Calculated properties

Task: estimate the r2SCAN on HSE06 geometries result for a N$_\text{Si}$ center in beta-N$_{4}$Si$_{3}$ (charge +2, spin 1/2, about Cs symmetry, nucleus: N with 2 Si at 1.72 Å, with the most spin) (remark: in a test radical the isotropic part was over 25% off the all-electron value).
Answer: ¹⁴N isotropic hyperfine coupling constant 46.9 MHz and ¹⁴N dipolar HFCC A$_{dip}$ (A∥ = A$_{iso}$ + 2A_dip) 36.9 MHz

Task: estimate the r2SCAN on HSE06 geometries result for an As$_\text{Ga}$ center in GaN (charge +1, spin 1/2, about C3v symmetry, nucleus: N with 3 Ga at 1.93 Å and 1 As at 2.16 Å, with the most spin) (remark: this charge is never the stable one; in a test radical the isotropic part was over 25% off the all-electron value).
Answer: ¹⁴N isotropic hyperfine coupling constant 107 MHz and ¹⁴N dipolar HFCC A$_{dip}$ (A∥ = A$_{iso}$ + 2A_dip) 16.8 MHz